First-principles data

ZrFe₄Au in F4̄3m, cubic
functional: r²SCAN+rVV10
total magnetic moment per atom: 1.54 μB per atom

Rh₂LiSi₂ in P4/mbm, tetragonal
functional: PBEsol
remark: doubtful
phonon-limited in-plane resistivity ρab at 300 K: 21.18 micro-ohm cm
c-axis ρe-ph at 300 K: 22.50 micro-ohm cm
dimensionless electron–phonon coupling λel-ph: 0.317

MgZn₂Se₃ in P3m1, trigonal
functional: PET-OMAD-S (machine-learned potential)
C44: 17.65 GPa
Voigt-Reuss-Hill Poisson ratio ν_VRH: 0.328
isotropic aggregate VP: 4.288 km/s
polycrystalline shear wave velocity: 2.171 km/s
Debye temperature from elastic constants: 252.6 K

ordered AgI₀.₂₅Cl₀.₇₅ in Pm3̄m, cubic
functional: PBEsol
bulk modulus B: 54 GPa

Pt₃Ag₅ in R3̄m, rhombohedral
functional: EAM (force field)
remark: without LO-TO splitting
ω_max(Γ): 223 cm^-1

Cd₆MgTe₇ in R3m, rhombohedral
functional: vdW-DF-cx
remark: doubtful: it includes the strain energy of another functional's geometry
enthalpy of formation: -0.40 eV atom⁻¹

La₂Se₃ in R3̄c, rhombohedral
functional: PET-OMat-S (machine-learned potential)
directionally averaged lattice thermal conductivity κL at 300 K: 1.857 W/m-K
κL perpendicular to c at 300 K: 1.762 W/m-K
κph ∥ c at 300 K: 2.045 W/m-K
κl,avg (300 K, no isotope scattering): 1.868 W/m-K

WPt3 in P4/mmm
functional: LDA
DOS within ~0.2 eV of EF: 0.721 states/eV per atom
Fermi-surface average of vF: 5.431 10⁵ m/s